Within LDA, WMoSTe3 (C2/m) is found to have a volume per atom of 22.3 A^3/atom. rhombohedral scandium orthoaluminate (No. 161) was studied in LDA, where its CBM effective mass equals 3.20 m0. GeSb2Te4 (R3m) was studied in r2SCAN+rVV10, where its calculated smallest direct gap equals 0.187 eV. The (10-10) surface of TaNb2N3 (P-62m) (13.4 Å film) was studied in r2SCAN+rVV10, where its work function equals 4.08 eV. A (10-10)-cut slab of nickel ditelluride (about 10 Å thick, with P for the outermost Te) was studied in PBE, where its work function equals 4.92 eV. Within PBE, a Mn-for-Cu substitution in cubic dicopper oxide (No. 224) (1 in 32) (remark: doubtful: the moment doesn't fit the electron count, so bands are partly filled on this k-mesh) is found to have a total magnetic moment per cell of 4.25 μB and a maximum local spin moment of 3.313 μB. Within PBEsol, monoclinic In2Ga2As3Sb (No. 6) (remark: doubtful) is found to have an elastic Debye temperature θ_D of 250.3 K. Within vdW-DF2, a (10-10)-oriented surface of trigonal TiFeS2 (No. 164) (5.8 Å film) (remark: doubtful) is found to have a work function of 4.69 eV. La2H5 (I41/amd) was studied in PBEsol, where its average DOS within approximately ±0.4 eV of the Fermi level equals 0.185 states/eV per atom. Within LDA, a (001)-oriented surface of orthorhombic dicobalt carbide (No. 58) (7.1 Å film) is found to have an average DOS within approximately ±0.2 eV of the Fermi level of 1.454 states/eV per atom. rhombohedral Al2NP (No. 166) was studied in PBEsol, where its lowest optical phonon frequency at Γ (imaginary shown as negative) equals 220.7 cm-1. Within PBE, a (110)-cut slab of MnPtSb (about 11 Å thick, with Re for the outermost Mn) is found to have an average DOS within approximately ±0.2 eV of the Fermi level of 0.496 states/eV per atom, a spin polarization near the Fermi level of 43.50 % and a maximum local spin moment of 3.908 μB. Within LDA, a (101)-oriented surface of tetragonal Zn2GeS4 (No. 121) (4.7 Å film) is found to have an average nearest-neighbour interatomic distance of 2.193 angstrom, a slab thickness d between the centres of the outermost atoms of 3.533 angstrom and a min. internuclear distance of 2.171 angstrom. monoclinic hafnium titanate (No. 4) was studied in PBE, where its volume per atom equals 10.8 A^3/atom. S substituting for P in MnCoP (Pnma) (25% S) was studied in PBE, where its average DOS within approximately ±0.4 eV of the Fermi level equals 0.532 states/eV per atom, its spin polarization near the Fermi level equals -29.10 %, its total magnetic moment per cell equals 11.41 μB and its maximum local spin moment equals 2.653 μB. Zn substituting for Cu in Cu (Fm-3m) (1 in 27) was studied in PBE, where its lattice parameter along the a axis equals 3.640 angstrom, its avg. dopant–NN distance (12 neighbors) equals 2.585 angstrom and its relative change in mean atomic volume equals 0.577 %. Within PBEsol, NaLiBa6N2 (P-6m2) is found to have a lattice parameter along the a axis of 8.256 angstrom, a c-axis lattice parameter of 6.843 angstrom, a mass density of 3.625 g/cm3, an average nearest-neighbour interatomic distance of 2.991 angstrom and a Ba–neighbour distance averaged over the 2 closest atoms of 2.705 angstrom. Within PBE, HfWO4 (P-1) is found to have a compression modulus of 227 GPa. A (010)-oriented surface of monoclinic Pt2GeSi (No. 11) (3.6 Å film) was studied in PBEsol, where its average DOS within approximately ±0.2 eV of the Fermi level equals 0.630 states/eV per atom. A neutral Hf vacancy in HfZrCN (R3m) (28-atom cell) was studied in PBEsol, where its mean outward NN displacement Δr around the defect equals 0.130 angstrom and its maximum host-atom displacement equals 0.149 angstrom. Within PET-OMat-S (machine-learned potential), monoclinic YScAlN3 (No. 12) is found to have a G_H of 95.91 GPa and a Young's modulus (Voigt–Reuss–Hill average) of 243.8 GPa. Within PBEsol, a (010)-oriented surface of orthorhombic CoPtGeSi (No. 26) (6.0 Å film) is found to have a surface energy of 2.04 J/m^2. A (11-20)-oriented surface of trigonal In2AlP2As (No. 156) (8.2 Å film) was studied in LDA (remark: doubtful: it includes the strain energy of another functional's geometry), where its surface energy equals 0.74 J/m^2. Within PBE+D3(BJ), trigonal Hf3ZrS8 (No. 164) is found to have a lattice parameter along the a axis of 7.216 angstrom, a c-axis lattice parameter of 5.745 angstrom, a mass density of 5.661 g/cm3, an average nearest-neighbour interatomic distance of 2.538 angstrom and a mean layer spacing of 5.745 angstrom.